DFT results

| Compound | System | Theory | Remark | Coating-induced spin moment change of the ferromagnetic slab [μB per molecule] |
|---|---|---|---|---|
| pristine (0001) facet of Co | ordered monolayer of the phosphonic acid C12H27O3P (R-PO(OH)2 → RPO3* + H2, R = dodecyl), areal density 3.17 nm⁻², 1-molecule supercell | r2SCAN+rVV10 on rev-vdW-DF2 geometries | not checked against measurements; uncertain by about 0.2 μB | 0.8 |